Simulation summary

We ran HSE06 on r²SCAN+rVV10 geometries on La,F-codoped monoclinic ZrO2 (P21/c) with La on 3.12% of cation sites and F on 1.56% of anion sites (stress-free, one quasi-random Zr31LaO63F cell) (remark: not checked against measurements) and found that its calculated Eg (counting any defect levels) is 5.25 eV.
When V,N-codoped polar orthorhombic HfO2 (Pca2₁) with V on 3.12% of cation sites and N on 1.56% of anion sites (stress-free, one quasi-random Hf31VO63N cell, uniform polarization reversal through the tetragonal structure) is calculated with HSE06 on r²SCAN+rVV10 geometries (remark: the tetragonal structure is distorted), the calculated Eg (at the transition state) is 3.71 eV.
We ran r2SCAN meta-GGA on HfO2, orthorhombic, space group Pbcn (No. 60) (clamped to the polar phase's (001) plane at +2% biaxial strain, in its own lowest orientation) (remark: not checked against measurements) and found that its calculated Eg is 4.89 eV.
We ran HSE06 on r²SCAN+rVV10 geometries on zb-AlN:Mg,V with Mg on 16.7% and V on 8.33% of cation sites (stress-free, one quasi-random Al36Mg8V4N48 cell) (remark: this method missed its lab check; a structure has almost no gap, so the k-mesh may be too coarse) and found that its calculated Eg (counting any defect levels) is 0.92 eV.
When polar orthorhombic (Pca21) ZrO2 with Gd on 3.12% of the cation sites, Sc on 3.12% of the cation sites and compensating vacancies on 1.56% of the O sites (stress-free, one quasi-random Zr30GdScO63 cell, uniform polarization reversal through the tetragonal structure) is calculated with HSE06 on r²SCAN+rVV10 geometries (remark: 4f levels left out), the calculated Eg (at the transition state) is 5.22 eV.
We ran HSE06 on r²SCAN+rVV10 geometries on P42/nmc tetragonal HfO2 containing 6.25% silicon on the metal sites (clamped to the polar phase's (001) plane at -3% biaxial strain, in its own lowest orientation, one quasi-random Hf30Si2O64 cell) (remark: not checked against measurements; the tetragonal cell is distorted, and is tetragonal only on average) and found that its calculated Eg (counting any defect levels) is 6.11 eV.
When Nb,N-codoped polar orthorhombic HfO2 (Pca2₁) with Nb on 12.5% of cation sites and N on 6.25% of anion sites (stress-free, one quasi-random Hf28Nb4O60N4 cell, uniform polarization reversal with oxygen crossing the cation planes, through Pbcm) is calculated with HSE06 on r²SCAN+rVV10 geometries, the calculated Eg (at the transition state) is 3.97 eV.
We ran r²SCAN+rVV10 on Hf0.5Zr0.5O2:Al (Pca2₁, 6.25% cation-site substitution, 1.56% of O sites vacant for charge balance) (clamped to the polar phase's (001) plane at 0% biaxial strain, in its own lowest orientation, one quasi-random Hf15Zr15Al2O63 cell) (remark: not checked against measurements) and found that its calculated Eg (counting any defect levels) is 4.05 eV.
When rutile TiO2 with 1 Al for Ti and 1 Ta for Ti in 8 formula units (lowest arrangement found, (110) film at 0% biaxial strain, space group Cm) is calculated with DFT-LDA (remark: not checked against measurements; for one orientation of the dopants), the calculated Eg is 1.94 eV.
We ran HSE06 hybrid DFT on ZrO2:La (monoclinic P21/c, 12.5 cat.% La, compensating V_O at 3.12% of O sites, dopants sequentially filling adjacent cation planes ⊥ polar-phase c axis) (stress-free, Zr28La4O62 cell) (remark: not checked against measurements) and found that its calculated Eg (counting any defect levels) is 5.33 eV.
When wurtzite Al0.67Sc0.33N:Ge with 12.5% cation-site substitution and 4.17% of cation sites vacant for charge compensation (stress-free, one quasi-random Al24Sc16Ge6N48 cell) is calculated with DFT-LDA (remark: the same calculation in HSE06 missed its lab check), the calculated Eg (counting any defect levels) is 2.26 eV.
When polar orthorhombic (Pca21) ZrO2 with Nb on 3.12% of the cation sites and N on 1.56% of the anion sites (stress-free, one quasi-random Zr31NbO63N cell) is calculated with HSE06 hybrid DFT (remark: not checked against measurements), the calculated Eg (counting any defect levels) is 4.71 eV.
We ran DD-PBE0 on r²SCAN+rVV10 geometries on perovskite CaTiO3 with 2 Sn for Ti in 8 formula units (one quasi-random cell, stress-free, space group P21) (remark: not checked against measurements) and found that its calculated Eg is 4.17 eV.
We ran HSE06 on r²SCAN+rVV10 geometries on P6_3mc ZnO ((0001) film at 0% biaxial strain, lowest unconstrained path found for polarization reversal in 48 formula units) and found that its calculated Eg (at the transition state) is 2.58 eV.
We ran HSE06 on r²SCAN+rVV10 geometries on wurtzite GaN with Gd on 8.33% of the cation sites ((0001) film at -3% biaxial strain, one quasi-random Ga44Gd4N48 cell, lowest unconstrained path found for polarization reversal in 48 formula units) (remark: 4f levels left out) and found that its calculated Eg (at the transition state) is 3.21 eV.
We ran HSE06 on r²SCAN+rVV10 geometries on Li and Zr co-doped wurtzite GaN (4.17% and 8.33% of cation sites, respectively) (stress-free, one quasi-random Ga42Zr4Li2N48 cell) (remark: this method missed its lab check) and found that its calculated Eg (counting any defect levels) is 2.82 eV.
When wurtzite AlN with Sc on 27.1% of the cation sites ((0001) film at -1% biaxial strain, one quasi-random Al35Sc13N48 cell) is calculated with DFT (PBEsol) (remark: the same calculation in HSE06 missed its lab check), the calculated Eg (counting any defect levels) is 3.59 eV.
When Sn-doped monoclinic Hf0.5Zr0.5O2 (P21/c) with 6.25% of cation sites substituted (stress-free, one quasi-random Hf15Zr15Sn2O64 cell) is calculated with DFT (PBEsol) (remark: not checked against measurements), the calculated Eg (counting any defect levels) is 3.47 eV.
When P42/nmc tetragonal HfO2, Al on 12.5% of cation sites, compensating O vacancies on 3.12% of O sites (clamped to the polar phase's (111) plane at -2% biaxial strain, in its own lowest orientation, one quasi-random Hf28Al4O62 cell) is calculated with HSE06 on r²SCAN+rVV10 geometries (remark: not checked against measurements; the tetragonal cell is distorted, and is tetragonal only on average), the calculated Eg (counting any defect levels) is 5.87 eV.
We ran HSE06 on r²SCAN+rVV10 geometries on wurtzite Al0.75Sc0.25N in which Be replaces 4.17% of the cations and O replaces 4.17% of the anions (stress-free, one quasi-random Al34Sc12Be2N46O2 cell) (remark: this method missed its lab check) and found that its calculated Eg (counting any defect levels) is 4.77 eV.
We ran HSE06 on r²SCAN+rVV10 geometries on a bilayer of H-MoSTe (S-Mo-Te from the bottom) on MoSe2 in AbA BcB stacking (sites lettered from the bottom, anions in capitals, strained to a common lattice) (remark: not checked against measurements) and found that its calculated Eg is 0.88 eV.
We ran HSE06 on r²SCAN+rVV10 geometries on polar orthorhombic (Pca21) HfO2 with La on 12.5% of the cation sites and F on 6.25% of the anion sites (stress-free, one quasi-random Hf28La4O60F4 cell, uniform polarization reversal with the polar and spacer layers swapping roles) (remark: another path to the same state is lower) and found that its calculated Eg (at the transition state) is 6.23 eV.
We ran HSE06 on r²SCAN+rVV10 geometries on ZrO2:Ga (Pca2₁, 6.25% cation-site substitution, 1.56% of O sites vacant for charge balance) ((001) film at +2% biaxial strain, one quasi-random Zr30Ga2O63 cell) (remark: not checked against measurements) and found that its calculated Eg (counting any defect levels) is 5.03 eV.
We ran DFT-LDA on O-deficient orthorhombic Pca2_1 HfO2 with uncompensated vacancies on 1.56% of the O sites ((111) film at 0% biaxial strain, Hf32O63 cell) (remark: not checked against measurements) and found that its calculated Eg (counting any defect levels) is 1.67 eV.
When rutile TiO2 with 2 Sc for Ti and 1 Mo for Ti in 8 formula units (lowest arrangement found, stress-free, space group Imm2) is calculated with DD-PBE0 on r²SCAN+rVV10 geometries (remark: not checked against measurements), the calculated Eg is 3.36 eV.
We ran rev-vdW-DF2 with spin-orbit coupling on 3L-WS2 with the stacking sequence AbA CaC AcA (sites lettered from the bottom, anions in capitals) (remark: not checked against measurements) and found that its calculated Eg is 1.10 eV.
When P42/nmc tetragonal Hf0.5Zr0.5O2, Be on 9.38% of cation sites, compensating O vacancies on 4.69% of O sites (stress-free, one quasi-random Zr15Hf14Be3O61 cell) is calculated with HSE06 hybrid DFT (remark: not checked against measurements; the tetragonal cell is distorted, and is tetragonal only on average), the calculated Eg (counting any defect levels) is 5.50 eV.
We ran DFT-LDA on (Al, F)-codoped ZrO2 in the antipolar Pbca structure (12.5% cation and 6.25% anion substitution, respectively) (stress-free, one quasi-random Zr28Al4O60F4 cell) (remark: not checked against measurements) and found that its calculated Eg (counting any defect levels) is 3.70 eV.
When dual cation-doped m-HfO2 (P21/c) with Y on 6.25% and Ti on 3.12% of cation sites and charge-compensating vacancies on 1.56% of O sites (stress-free, one quasi-random Hf29Y2TiO63 cell) is calculated with HSE06 hybrid DFT (remark: not checked against measurements), the calculated Eg (counting any defect levels) is 4.38 eV.
We ran r²SCAN+rVV10 on t-HfO2 (space group P42/nmc) co-doped with 3.12% Y and 3.12% Gd on cation sites plus 1.56% compensating V_O per O site (stress-free, one quasi-random Hf30YGdO63 cell) (remark: not checked against measurements; 4f levels left out) and found that its calculated Eg (counting any defect levels) is 4.98 eV.
We ran DFT-LDA on Hf0.5Zr0.5O2:Sc (Pca2₁, 6.25% cation-site substitution, 1.56% of O sites vacant for charge balance) ((111) film at -2% biaxial strain, one quasi-random Hf15Zr15Sc2O63 cell) (remark: not checked against measurements) and found that its calculated Eg (counting any defect levels) is 3.42 eV.
When La-doped wurtzite GaN with La on 33.3% of cation sites ((0001) film at +1% biaxial strain, one quasi-random Ga32La16N48 cell) is calculated with HSE06 on r²SCAN+rVV10 geometries (remark: this method missed its lab check), the calculated Eg (counting any defect levels) is 2.26 eV.